First-principles data

crystal & space group & functional & remark & result \\
\hline
Sc$_7$Fe$_6$Ga intermetallic & R$\bar{3}$ & r²SCAN & - & maximum local magnetic moment 2.64 μB; saturation magnetization 0.47 T; spin polarization ratio at the Fermi energy (absolute value) 23 %; ferromagnetic stabilization energy relative to the lowest competing magnetic order 16 meV per magnetic atom \\
scandium telluride ScTe$_3$ & P2$_1$/m & r2SCAN+D4 & - & ρ 5.88 g cm⁻³; energy above the lowest-energy combination of other phases 105 meV/atom; N(E$_F$) 0.29 per eV per atom \\
Sr$_6$PbGeO$_2$(121) surface & Cmcm & r²SCAN & on (121), with the saddle 0.45 eV below the gas & energy barrier for dissociating gaseous NH$_3$ on the surface (r²SCAN) 0.00 eV \\
Mg9Zn3GeSe13 & R3 & r²SCAN & - & V/N 25.8 Å³/atom \\